{"formula": "CuAlSeS", "sg": "Pm", "xc": "GGA-PBEsol", "average high-frequency dielectric constant": 5.350, "directionally averaged long-wavelength refractive index": 2.313}
{"formula": "WRh2Cu", "sg": "Pmmm", "xc": "SOGGA11", "heat of formation [eV per atom]": -0.16}
{"formula": "Ca4SnPbTe6", "sg": "C2/m", "xc": "HSE", "heat of formation [eV per atom]": -1.34}
{"formula": "WCuNi2", "sg": "I-4m2", "case": "lattice parameters set to WPtNi2 values", "xc": "GGA-PBEsol", "near-Fermi-level density of states (DOS, window half-width ≈ 0.2 eV) [states/eV per atom]": 0.982, "avg. Fermi velocity vF [10⁵ m/s]": 2.094, "maximum atom-resolved spin moment [Bohr magnetons]": 0.000}
{"formula": "TaZrCrRu", "sg": "P4mm", "case": "lattice parameters set to TaNbCrRu values", "xc": "DFT-LDA", "near-Fermi-level density of states (DOS, window half-width ≈ 0.2 eV) [states/eV per atom]": 0.797, "avg. Fermi velocity vF [10⁵ m/s]": 3.610, "spin polarization near EF [%]": -1.95, "maximum atom-resolved spin moment [Bohr magnetons]": 0.305}
{"formula": "NbVC", "sg": "Cmmm", "xc": "AM05", "near-Fermi-level density of states (DOS, window half-width ≈ 0.2 eV) [states/eV per atom]": 0.637}
{"formula": "ZrTiRu", "sg": "I4mm", "xc": "RPA@r²SCAN", "heat of formation [eV per atom]": -0.42}
{"formula": "spinel CdIn2O4", "sg": "Fd-3m", "case": "+1% uniaxial strain along [001], other dimensions held", "xc": "HSE", "calculated lowest direct band-gap energy E_dir [eV]": 2.570, "E(ε) − E(0) [meV per atom]": 0.833, "longitudinal stress in uniaxial tension (+) or compression (−) [GPa]": 1.914}